[PBE] monoclinic Al4 Ga4 N5 P3 in Pm: shortest distance from Ga to its first shell of neighbours = 1.975 Å, longest distance from Ga to its first shell of neighbours = 2.302 Å
[GFN1-xTB (tight binding)] monoclinic Al1 As2 Ga2 P1 in Pm, (001) plane strained biaxially by -2%: energy relative to the unstrained cell = 7.576 meV/atom, mean in-plane stress, positive in tension = -2.834 GPa